Simulation summary

## Ni6FeSb (space group Cmmm, #65)
PET-OMat-S (machine-learned potential) results
lowest optical phonon at the zone centre (negative if imaginary): 102.7 cm⁻¹

## ZrTi2CuCd2 (space group I4/mmm), on the lattice of ZrTi2CuIn2
MACE-MPA-0 (machine-learned potential) results
lowest optical phonon at the zone centre (negative if imaginary): 49.47 cm⁻¹

## FeBi2 (space group I4/mcm)
r2SCAN results
lowest optical phonon at the zone centre (negative if imaginary): 54.30 cm⁻¹

## SrMgAsBr (space group P4/nmm, #129)
optB88-vdW results
lowest optical phonon at the zone centre (negative if imaginary): 43.44 cm⁻¹

## Ag2CdPbSe2Te2 (space group Fmm2, #42)
PET-OMAD-S (machine-learned potential) results
lowest optical phonon at the zone centre (negative if imaginary): 24.95 cm⁻¹

## Ti2Pt2Ni2InAl (space group P-4m2, #115), [001] axis strained uniaxially by -0.5%
SevenNet-0 (machine-learned potential) results
lowest optical phonon at the zone centre (negative if imaginary): -52.29 cm⁻¹

## half-Heusler TiIrAs, pressure: 4 GPa
PET-OMAD-S (machine-learned potential) results
lowest optical phonon at the zone centre (negative if imaginary): 199.4 cm⁻¹

## ordered TaW0.5Mo0.5 (space group P4mm, #99)
PBEsol results
lowest optical phonon at the zone centre (negative if imaginary): 121.3 cm⁻¹
resistivity from phonons at 300 K (in the basal plane): 4.951 μΩ cm
resistivity from phonons at 300 K (along c): 5.504 μΩ cm
electron-phonon coupling constant λ: 0.279
electrons' mean free path at 300 K: 14.87 nm